{"compound": "Si(111):H with a single H on every topmost Si atom", "system": "Si atom (in SiH3; bonded to 3 H, and to Si of the surface) of reacted SiH2 (turned into SiH3 (with H from the slab, on Si)), coverage 0.87 per nm²", "method": "HSE06 ΔSCF on r²SCAN+rVV10 geometries", "remark": "its lab check passed, but had no case like this; other products may be lower", "BE(Si 2p3/2) relative to E_vac of the surface prior to adsorption (single-line experimental calibration) [eV]": 104.84, "ΔBE(Si 2p3/2) vs. the substrate peak [eV]": 0.78}